Computed values

Q: What does PET-OMat-S (machine-learned potential) give for Ni2CuAl2 (R3m) (remark: without LO-TO splitting)?
A: The highest Γ-point phonon frequency is 349 cm-1.

Task: estimate the DFT (PBEsol) result for monoclinic Hf$_{5}$N$_{6}$Y (C2/m) (remark: without LO-TO splitting).
Answer: highest Γ-point phonon frequency 554 cm-1

Task: estimate the PET-OMAD-S (machine-learned potential) result for orthorhombic In$_{3}$Mg$_{2}$Y (Cmmm) (remark: without LO-TO splitting).
Answer: highest Γ-point phonon frequency 213 cm-1

Q: What does DFT (PBEsol) give for tetragonal La$_{2}$MgY (I$\bar{4}$m2) (remark: without LO-TO splitting)?
A: The highest Γ-point phonon frequency is 192 cm-1.

Task: estimate the DFT (PBEsol) result for tetragonal CuTe$_{4}$Y$_{5}$ (I4/m) (remark: without LO-TO splitting).
Answer: highest Γ-point phonon frequency 181 cm-1

Task: estimate the PET-MAD-S 1.6 (machine-learned potential) result for tetragonal CaPd$_{2}$Sc$_{2}$ (P4/mbm) (remark: without LO-TO splitting).
Answer: highest Γ-point phonon frequency 234 cm-1

Q: What does EAM (force field) give for tetragonal MoTa$_{7}$ (I4/mmm) (remark: without LO-TO splitting)?
A: The highest Γ-point phonon frequency is 187 cm-1.

Task: estimate the DFT (PBEsol) result for cubic MgPt$_{2}$Y (Fm$\bar{3}$m) (remark: without LO-TO splitting).
Answer: highest Γ-point phonon frequency 245 cm-1